crystal & space group & case & method & remark & k$_{L}$ (T = 200 K) [W/m-K] & k$_{L}$ (T = 400 K) [W/m-K] & k$_{L}$ (T = 600 K) [W/m-K] \\
\hline
IGZO (ZnInGaO$_{4}$) & R3m & As replacing O, ordered model, neutral defect with 1 unpaired electron, O site with 1 Ga and 3 Zn nearest neighbors, defect density 1e20 cm⁻³, orientational average & r²SCAN + T-matrix and Boltzmann transport & this method missed its lab check; leaves out scattering by the defect's spin or reorientation; the real, disordered material conducts heat much less well & 19.9 & 10.7 & 7.44 \\
diamond cubic Si & Fd-3m & interstitial Pd, neutral, 1e20 defects/cm³ & r²SCAN + T-matrix and Boltzmann transport & this method missed its lab check; rough, as an atom is too loosely held to be harmonic & 77.8 & 51.5 & 38.6 \\
gallium mononitride (GaN) & - & Pd replacing Ga, neutral charge state, spin moment 3 μ$_{B}$, defect density 1×10²⁰ cm⁻³, orientationally averaged & HSE06 (partly with r²SCAN force constants) + T-matrix and Boltzmann transport & the same calculation in r2SCAN missed its lab check; leaves out scattering by the defect's spin or reorientation & 194 & 100 & 70.3 \\
4H-SiC & P63mc & interstitial Zn, 4H polytype, neutral, 1e20 defects/cm³, averaged over directions & PBEsol (partly with r²SCAN force constants) + T-matrix and Boltzmann transport & the same calculation in r2SCAN missed its lab check; from a small supercell, whose images affect the defect strongly & 222 & 113 & 80.8 \\